At the DFT-PBEsol level, a $\mathrm{Rh_{Ti}}$ center (8-fold site) in Sn$_{3}$Ti$_{5}$ (space group P6$_{3}$/mcm) (substitution level 1/20) shows a mean density of states in a window of roughly ±0.4 eV centred on E$_{F}$ of 0.966 states/eV per atom.